Simulation summary

Calculations on As$_{2}$Ba$_{3}$Be$_{3}$H$_{3}$P in R3, #146 with DFT-PBEsol (remark: doubtful: two programs disagree under PBEsol) yield a hole conductivity effective mass (directional harmonic mean) of 2.259 m_e.
Calculations on Co$_{5}$NiPd$_{2}$ in R3m, #160 with DFT-PBEsol yield a spin polarization around the Fermi energy of -68.35 % and a largest atomic spin magnetic moment of 1.815 μ_B.